Simulation summary

## BO/t-MoSi2(112) (Si-terminated)
rev-vdW-DF2 results
shortest B–Si bond length between adsorbate and surface: 2.05 Å
shortest B–Mo bond length between adsorbate and surface: 2.18 Å
shortest O–Si bond length between adsorbate and surface: 1.77 Å
B–O bond length in the adsorbate: 1.34 Å

## B2 adsorbed on Si-terminated C54-TiSi2(111)
rev-vdW-DF2 results
shortest B–Si bond length between adsorbate and surface: 1.98 Å
shortest B–Ti bond length between adsorbate and surface: 2.29 Å
internal B-B bond length of the adsorbate: 1.67 Å